DFT results

Formula, Symmetry, Case, Theory, Total spin population on the C atoms [electrons], Total spin population on the Mg atoms [electrons], Total spin population on the O atoms [electrons], Total spin population on the Si atoms [electrons]
4H-SiC, P63mc, "Mg on Si's site next to O on C's site, 4H polytype, charge -1, spin 1/2, on the hexagonal site of C and the quasi-cubic site of Si, about Cs symmetry", DFT-HSE06, 0.27, 0.00, 0.03, 0.70